Simulation summary

crystal  space group  functional  remark  result
SrPdAuGe2  No. 119  DFT (r2SCAN)  -  second-order elastic constant C11 142 GPa; second-order elastic constant C12 39.9 GPa; second-order elastic constant C13 65.9 GPa; second-order elastic constant C33 126 GPa; second-order elastic constant C44 33.6 GPa; second-order elastic constant C66 18.7 GPa
BaLaInS4  No. 11  r²SCAN+rVV10  elastically unstable  second-order elastic constant C44 13.4 GPa; second-order elastic constant C55 28.3 GPa; second-order elastic constant C66 -18.5 GPa; second-order elastic constant C15 -12.3 GPa; second-order elastic constant C25 -1.1 GPa; second-order elastic constant C35 2.2 GPa
C9H6FNO3S  P-1  r²SCAN+rVV10  -  second-order elastic constant C45 0.7 GPa; second-order elastic constant C46 -0.3 GPa; second-order elastic constant C56 0.7 GPa
Bi2CuSbO6  P21/c  DFT (r2SCAN)  -  second-order elastic constant C44 54.8 GPa; second-order elastic constant C55 53.5 GPa; second-order elastic constant C66 20.4 GPa; second-order elastic constant C15 3.1 GPa; second-order elastic constant C25 5.7 GPa; second-order elastic constant C35 36.9 GPa
Sr2Cu2Zn3  No. 12  DFT (r2SCAN)  -  second-order elastic constant C44 43.8 GPa; second-order elastic constant C55 21.7 GPa; second-order elastic constant C66 18.1 GPa; second-order elastic constant C15 -9.5 GPa; second-order elastic constant C25 5.3 GPa; second-order elastic constant C35 9.0 GPa
Zr2PdGa3  No. 8  DFT (r2SCAN)  -  second-order elastic constant C11 218 GPa; second-order elastic constant C12 102 GPa; second-order elastic constant C13 68.0 GPa; second-order elastic constant C22 194 GPa; second-order elastic constant C23 112 GPa; second-order elastic constant C33 213 GPa
HfNb2C3  No. 71  DFT (r2SCAN)  -  second-order elastic constant C11 563 GPa; second-order elastic constant C12 121 GPa; second-order elastic constant C13 186 GPa; second-order elastic constant C22 632 GPa; second-order elastic constant C23 123 GPa; second-order elastic constant C33 563 GPa
C9H7N3OS  No. 2  r²SCAN+rVV10  -  second-order elastic constant C24 3.1 GPa; second-order elastic constant C25 1.2 GPa; second-order elastic constant C26 2.7 GPa; second-order elastic constant C34 9.0 GPa; second-order elastic constant C35 0.9 GPa; second-order elastic constant C36 0.8 GPa
Sc2Ni2Cu  Immm  DFT (r2SCAN)  -  second-order elastic constant C44 19.7 GPa; second-order elastic constant C55 23.4 GPa; second-order elastic constant C66 59.0 GPa
Sr4Al5  No. 194  DFT (r2SCAN)  -  second-order elastic constant C11 77.5 GPa; second-order elastic constant C12 17.3 GPa; second-order elastic constant C13 19.7 GPa; second-order elastic constant C33 64.2 GPa; second-order elastic constant C44 22.7 GPa
La3Ag2Si4  No. 12  DFT (r2SCAN)  -  second-order elastic constant C46 -5.8 GPa
La3Pd3Zn8  No. 71  DFT (r2SCAN)  -  second-order elastic constant C44 23.1 GPa; second-order elastic constant C55 37.3 GPa; second-order elastic constant C66 38.3 GPa